1. Q³ α-cristobalite SiO2(101) surface (4.9 SiOH nm⁻²), band of the bend of OH bonded to Hf and O (the higher in wavenumber of 2 such; one mode per cell) at the reacting site after the step O-HfCl3* + H2O2 → O-HfCl2(OOH)* + HCl (earlier: HfCl4 binds at O-H and loses Cl as HCl), cell area 1.6 nm²: rev-vdW-DF2 (remark: not checked against measurements; the product may have lower forms) IR intensity per cell from the dynamic dipole normal to the surface 11 km/mol